Simulation summary

Calculations on the silicon-aluminum pair (SiHf–AlHf) in m-HfO2 (most stable geometry for each charge state) with DD-r²SCAN (remark: not checked against measurements) yield a lowest principal value of the elastic dipole (positive if it expands the crystal) (charge -1, Fermi level at the valence band top) of -21.2 eV, a middle principal value of the elastic dipole (positive if it expands the crystal) (charge -1, Fermi level at the valence band top) of -7.6 eV and a highest principal value of the elastic dipole (positive if it expands the crystal) (charge -1, Fermi level at the valence band top) of 5.4 eV.